Calculated properties

r2SCAN+rVV10 gives an O atom (in C6H20HfN3O3Zr; bonded to H and Zr; accepting an H bond from O) of the adsorbed product of the step Zr-O-H* + Hf(NMe2)4 → Zr-O-Hf(NMe2)3* + HNMe2 (earlier: ZrCl4 binds at O-H and loses Cl as HCl, then H2O replaces the grafted group's Cl with OH, releasing HCl (three times)) on α-cristobalite SiO2(101) with 4.9 single silanols per nm² (coverage 0.61 per nm²) (remark: the product may have lower forms) a d(O–H) of 0.96 angstrom, a d(O–Zr) of 2.00 angstrom, a H···acceptor distance of the hydrogen bond accepted from O of 1.78 angstrom and a height h above the top non-H atom of the adsorbate-free slab of 1.7 angstrom.